DFT results

Experimentally, PbTe (phase not stated) has a band gap of 0.29 eV (298 K, direct, at L, optical absorption).
Q: What does HSE06 give for lead telluride (PbTe) (P6₃/mmc) (remark: without spin-orbit coupling)?
A: The theoretical E_gap is 0.4 eV.

Task: estimate the r2SCAN result for La₂CCl (R3̄m).
Answer: modulus of rigidity 34 GPa and Young's modulus 88 GPa